| Crystal | Space group | Method | Enthalpy of formation [eV/atom] |
|---|---|---|---|
| NaHgInCl6 | P-31c | r2SCAN+rVV10 | -1.4 |